PBE (frozen lattice) predicts that Cd displaced from its lattice site in AlP at +1% strain has a minimum kinetic energy an atom needs to be displaced from its lattice site of 8.65 eV, an incident-electron energy threshold for knock-on damage of 334 keV, an energy stored in the Frenkel pair of 6.92 eV and an E_a (return) of 1.73 eV.
r2SCAN+rVV10 gives Er₂TeS₂ (Immm) (remark: 4f moments left out) a net magnetization of 0.00 μB per atom.
RPBE predicts that the (110) surface of UAu2In (Fm-3m) has a RPBE adsorption energy of H of -0.04 eV, a CO adsorption energy (RPBE) of -0.78 eV and a DFT-RPBE adsorption energy of atomic hydrogen minus that of CO of 0.74 eV.
band-to-band tunnelling in the simulated diode, from HSE06-matched PBE bands gives Ga₄AsP₃ (0.5 µm, 1e15 cm⁻³ doping) (remark: an upper limit) a common logarithm of the tunnelling current at the onset of breakdown of -20 A/cm².
DFT-PBE predicts that a (111)-oriented LaRe₂ surface (Fd3̄m) has a workfunction of 2.32 eV.
HSE06 with charged-cell correction predicts that Al-doped 4H-SiC (10^18.4 cm⁻³) grown at 1700 °C with an anion share of 1 has a thermal ionisation energy of the acceptor of 0.213 eV.
HSE (32% exact exchange) with Kumagai-Oba charge correction predicts that carbon-doped Al₂₂Ga₂₆N₄₈ subjected to +1% strain has a depth of the transition level between the +1 and −1 charge states of 0.584 eV, a correlation energy U of the defect center of 0.548 eV and a photoionisation energy of 1.88 eV.
DFT-r2SCAN gives Na₄B₂O₅ (C2/c) a ρ_calc of 2.21 g/cm^3 and a cohesive energy of the solid of 5.01 eV/atom.